DFT results

Br-terminated Ge(100)-(2×1), one Br per dimer atom, etch step (*Ge)2(*GeBr)GeBr → the surface without it + GeBr2(g) (GeBr2 leaving, with its neighbour's Br), 1.28 nm² slab cell by RPBE//r2SCAN+rVV10 (remark: not checked against measurements; for the first to leave a perfect terrace) -> reaction energy (to the adsorbed products, before desorption) 1.96 eV
the reaction CCHCH2O* → CCHCHO* + H* on Co(0001) by r2SCAN+rVV10//rev-vdW-DF2 (remark: not checked against measurements) -> reaction energy (each species adsorbed separately) 0.03 eV
CH$_2$CHC(O)CHCHCCH* + O* → CHCHC(O)CHCHCCH* + OH* step on the (110) surface of Mo by harmonic transition-state theory on rev-vdW-DF2 (remark: this method missed its lab check on barriers) -> log10 of the forward rate constant in s⁻¹ (200 °C, per site at unit coverages) -1.5, log10 of the forward rate constant in s⁻¹ (300 °C, per site at unit coverages) 1.0, log10 of the forward rate constant in s⁻¹ (400 °C, per site at unit coverages) 2.7, log10 of the backward rate constant in s⁻¹ (300 °C, per site at unit coverages) 5.4
one Nb atom on free-standing nanoporous graphene with a pore made by removing one carbon hexagon, its 6 rim atoms replaced by N by rev-vdW-DF2 on r2SCAN+rVV10 geometries (remark: the same calculation in r2SCAN+rVV10 missed its lab check) -> binding energy (at its deepest site, against the free atom, positive if bound) 7.09 eV, energy relative to an adatom on the pristine sheet (at its deepest site) -5.62 eV
InGaZnO$_4$ [P2/m], nitrogen-lithium pair ($\mathrm{N_{O}}$–$\mathrm{Li_{Zn}}$), Ga and Zn ordered in rows, charge +1, spin 1/2, on the O site with 2 Ga and 2 Zn at a mean 2.03 Å, about C1 symmetry, nucleus: Ga with 3 O at 1.82 to 1.84 Å and 1 N at 1.90 Å, 1.9 Å from the atom with the most spin by DD-PBE0 on HSE06 geometries (remark: this charge is never the stable one; the isotropic part lacks core polarization) -> isotropic ⁶⁹Ga hyperfine coupling a -56.6 MHz, axial ⁶⁹Ga hyperfine coupling b (A∥ = a + 2b) 2.77 MHz
a-SiO$_2$ with an OH site density of 4.1 sites/nm², HfCl4 adsorbed on a full inhibitor layer of HCOOH (bound by HCOOH + OH* → CHO2* + H2O; 4.1 per nm²), less one molecule per cell,, 1.45 nm² periodic slab, gas held at 10 Pa by transition-state theory on HSE06-D3(BJ)//r2SCAN+rVV10 (remark: not checked against measurements; one patch of a glass that a learned potential made; the slab has a lower form; with estimated vibrations) -> log10 of the equilibrium fractional coverage by the intact molecule, ignoring reactions (250 °C) -3.3
monoclinic Ga$_2$O$_3$, nitrogen-nitrogen pair ($\mathrm{N_{O}}$–$\mathrm{N_{O}}$), charge +1, spin 1/2, on the O site with 3 Ga at a mean 1.87 Å and the O site with 3 Ga at a mean 1.87 Å, about C2h symmetry, nucleus: O with 4 Ga at 1.87 to 2.08 Å, 2.7 Å from the atom with the most spin, mean of 4 alike by HSE06 (remark: this charge is never the stable one) -> isotropic ¹⁷O hyperfine coupling a 2.03 MHz, axial ¹⁷O hyperfine coupling b (A∥ = a + 2b) -3.79 MHz, quadrupole coupling eQVzz/h of ¹⁷O -2.35 MHz, field-gradient asymmetry η 0.37, net spin on the atom (in its Voronoi cell) 0.019 electrons, net p spin on the atom (in its PAW sphere) 0.016 electrons
Al substitutional at the Mo site of freestanding single-layer 2H-MoTe$_2$ by dielectric-dependent range-separated hybrid r2SCAN (remark: such values missed their lab check) -> transition level above valence band (-1/-2) 1.64 eV, transition level below conduction band (-1/-2) 0.26 eV, transition level relative to the vacuum level (-1/-2) -3.76 eV
In-Zn-O in the amorphous phase (In:Zn at. ratio 1:1), Zn atom (neighbours O at 1.87, 1.93 and 2.12 Å; nearest metal In at 2.90 Å; 2.32 Å from the defect) at an O vacancy holding one H (charge 0; as H on metal; the missing O was bonded to 2 In and 2 Zn; nearest metals In at 2.0 Å, Zn at 2.1 Å, In at 2.2 Å, Zn at 2.3 Å and Zn at 3.0 Å) by r2SCAN (remark: not checked against measurements; a learned potential made the glass; it may ionize in a larger cell; the isotropic part lacks core polarization; this form is never the stable one in HSE06) -> isotropic ⁶⁷Zn hyperfine coupling 113 MHz, principal ⁶⁷Zn hyperfine value (smallest in size) 102 MHz, principal ⁶⁷Zn hyperfine value (middle in size) 108 MHz, principal ⁶⁷Zn hyperfine value (largest in size) 128 MHz
gaseous IrCp(OH2), name: aqua(cyclopentadienyl)iridium by B2GP-PLYP-D3(BJ)//ωB97X-D3(BJ) (remark: a ground state's spin is unsure) -> electronic energy of the singlet relative to the triplet -0.04 eV
first transition state in the aqueous cleavage of the Si-Ge bond of Si(GeH3)(OH)2-GeH3 (a cluster model of SiGe) by acid hydrolysis with H3O⁺, 3 further explicit waters, etchant at 1 mol/L, direct path with no adduct; at this point: Si-O forms, Si-Ge breaks and H transfer by B3LYP-D4/C-PCM -> Si-Ge distance (bond to the leaving group) 3.156 Å, magnitude of the imaginary frequency 84 cm-1, Si-O distance (forming bond) 1.711 Å, angle between the forming bond and the bond to the leaving group 178 degrees
TiI4 on Si-terminated C54 TiSi2(111) with a preadsorbed titanium density of 17.6 × 10¹⁴ atoms/cm², 1.36 nm² cell by r2SCAN+rVV10//rev-vdW-DF2 (remark: the same calculation in rev-vdW-DF2 missed its lab check on clean surfaces; an adsorbed state may be short-lived; it may split as it lands) -> adsorption energy (negative if bound) -6.71 eV
bimolecular gas-phase insertion step SiCl$_2$ + In(CH$_3$)$_3$ → In(SiCl$_2$CH$_3$)(CH$_3$)$_2$ by ωB97X-D3(BJ) -> In-C distance (reacting bond in the first reactant) 2.15 Å, In-C Mayer bond order (reacting bond in the first reactant) 1.03, Hirshfeld charge on the In in the first reactant 0.60 e
gas-phase reaction LaH3 → LaH2 + H by a collision-limit estimate on r2SCAN-D4//PBE0-D3(BJ) (remark: not checked against measurements) -> log10 of an upper bound on the high-pressure rate constant in s⁻¹ (200 °C) -14.7, log10 of an upper bound on the high-pressure rate constant in s⁻¹ (300 °C) -9.3, log10 of an upper bound on the high-pressure rate constant in s⁻¹ (400 °C) -5.5
gaseous Hf(NMe2)(OEt), name: (dimethylamido)(ethoxo)hafnium by ωB97M-V//ωB97X-D3(BJ) -> Hf 6s share of the orbital emptied by vertical ionization 64 %, Hf 5d share of the orbital emptied by vertical ionization 28 %, share of the orbital emptied by vertical ionization that lies outside the free atoms' occupied shells 5 %, root-mean-square radius of the orbital emptied by vertical ionization 1.9 Å
a-HfO$_2$ with an OH site density of 6.7 sites/nm², (cyclopentadienyl)tris(dimethylamido)hafnium adsorbed on a full inhibitor layer of 2,2,6,6-tetramethyl-3,5-heptanedione (enol) (bound by Hthd + OH* → C11H19O2* + H2O; 1.7 per nm²), less one molecule per cell,, in-plane cell area 1.19 nm² by optB88-vdW//r2SCAN+rVV10 (remark: not checked against measurements; one patch of a glass that a learned potential made) -> molecular adsorption energy (negative if bound) -1.44 eV
HfZrO$_4$ [Pc], iron-on-hafnium substitution, polar orthorhombic phase, Hf and Zr in alternate (001) planes, charge -1, spin 5/2, about C1 symmetry, nucleus: O with 1 Fe at 1.97 Å, 1 Hf at 2.14 Å and 1 Zr at 2.14 Å, 1.97 Å from the atom with the most spin by HSE06 -> principal ¹⁷O hyperfine value (smallest in size) -8.85 MHz, principal ¹⁷O hyperfine value (middle in size) -10.8 MHz, principal ¹⁷O hyperfine value (largest in size) -16.4 MHz, core-polarization part of the isotropic ¹⁷O hyperfine coupling 3.73 MHz
gas-phase dissociation MgMe → Mg + CH3 by PBE0-D3(BJ)//ωB97X-D3(BJ) (remark: not checked against measurements) -> bond dissociation energy at 0 K 1.12 eV
excess fluorine atom in a-Ti$_{37}$Al$_{27}$C$_{36}$, one cell, deepest site, neighbors: Al (1.77 Å), Al (1.81 Å), Al (2.56 Å), ZPE excluded by r2SCAN (remark: not checked against measurements; a learned potential made the glass) -> solution energy at the most stable site (per atom, from F2 gas) -4.38 eV
sapphire (Al$_2$O$_3$), carbon-on-oxygen substitution, net charge -1, 1 unpaired e⁻, 1E20 defects/cc, temperature 300 K, relaxation-time approx., free-carrier scattering omitted by PBEsol (partly with r2SCAN force constants) + T-matrix and Boltzmann transport (remark: the same calculation in r2SCAN missed its lab check on dopants that give free carriers; the defect's scattering is probably a little low; leaves out scattering by the defect's spin or reorientation) -> phonon frequency (below which 50% of the heat is carried) 4.6 THz, phonon mean free path (below which 50% of the heat is carried) 52 nm
clean RuAl(110) slab, surface Ru atom (bonded to H, 6 Al and 4 Ru; level with the adsorbate-free surface's top heavy atom; one of 2 alike) beside reacted GeH4 (split into GeH2 (on Ru) and 2 × H (on Ru)), coverage 1.00 × 10¹⁴ cm⁻² by PBEsol ΔSCF on r2SCAN+rVV10 geometries (remark: its lab check passed, but had no case like this; other products may be lower) -> core-level Ru 3d5/2 binding-energy shift (relative to the substrate's own line) -0.03 eV
a free-standing (001) film of 6 cation layers cut from polar orthorhombic (Pca21) HfO2, polar axis c, 1×2 cell, with 2 × (OH⁻ added on the positive face and H⁺ added on the negative face), doped with 1 Ce for Hf per 52 Å² cell, dopants in the outermost cation layer at the polarization's negative face by r2SCAN on r2SCAN+rVV10 geometries (remark: the same calculation in r2SCAN+rVV10 missed its lab check; includes a lasting rearrangement of the host with the dopants in the middle) -> segregation energy from the film's middle (negative if favorable) -1.009 eV per Ce
YAG (Y3Al5O12) [Ia-3d], interstitial Si by r2SCAN with HSE06 band edges (remark: a lower state may be missing; the host's gap may be too narrow) -> transition level above valence band (+2/0) 5.19 eV, transition level below conduction band (+2/0) 1.06 eV
reaction Ir(CH$_2$CHCHCH$_2$)* + O* → Ir* + CH$_2$CHCH(CH$_2$)O* on Ir(111) by r2SCAN+rVV10//rev-vdW-DF2 (remark: this method puts whole depositions too far uphill) -> reaction energy (each species adsorbed separately) 0.89 eV
non-crystalline HfO$_2$ confined between the (001) faces of two TaN electrodes, O atom (bonded to 3 Hf at 1.99 to 2.52 Å; 4.1 Å into the amorphous HfO2 from the electrode's outer plane) in a stack by r2SCAN ΔSCF (remark: atoms' shifts narrowly missed their lab check; one small model of the interface; the oxide's binding energies are probably too high) -> core-level O 1s binding energy (from the Fermi level, calibrated to one measured line) 531.16 eV
a 4-layer stack of GaS in AbbA BccB AbbA BccB stacking, sites lettered from the bottom, anions in capitals by r2SCAN+rVV10 (remark: not checked against measurements) -> valence band maximum relative to the vacuum above (at 0.03 of the way from Γ to K) -5.969 eV, share of the valence band maximum on layer 1 from the bottom 13 %, share of the valence band maximum on layer 2 from the bottom 37 %, share of the valence band maximum on layer 3 from the bottom 37 %, share of the valence band maximum on layer 4 from the bottom 14 %, conduction band minimum relative to the vacuum above (at M) -3.876 eV
atomic H adsorbed on Al/Ni-terminated NiAl(110) precovered with 1.8 Ni(Cp) per nm², slab cell with a surface area of 1.64 nm² by RPBE//rev-vdW-DF2 (remark: the same calculation in rev-vdW-DF2 missed its lab check on clean surfaces) -> formation energy (against H2(g)) -0.25 eV
Si(100)-(2×1), with one NH2 and one H on each dimer, and every NH2 on the same side of the row, band of the Si-N stretch of NH2 bonded to Si (mixed with the motion of the slab's own bonds; 4 modes per cell), 1.2 nm² cell by PBEsol -> harmonic wavenumber (intensity-weighted mean) 801 cm-1
C [Fd-3m], In on C's site, charge -1 by PBEsol (remark: from a small supercell, whose images affect the defect strongly) -> on-site force constant of In (in any direction) 46.0 eV/Å²
WSi2 [I4/mmm], interstitial Na by r2SCAN (remark: not checked against measurements; may not be converged with the cell's size; it pushes an atom of Si off its site) -> solution energy (against bulk Na) 8.14 eV
H2S adsorbed on a free monolayer of MoS2, coverage 0.72 per nm², intact by r2SCAN+rVV10 -> shortest nonbonded distance from adsorbate S to surface S 3.79 Å, largest change in S-H bond length on adsorption 0.001 Å
reaction Ti(CH3CH(CH3)O)4(g) + 3/2 [AlCl3]2(g) + 5/2 H2(g) → Al3Ti(s) + 4 CH3C(CH3)O(g) + 9 HCl(g) by ωB97M-V with measured sublimation enthalpies and rev-vdW-DF2's formation energy of the solid (remark: this method missed its lab check) -> reaction enthalpy at 298 K 15.91 eV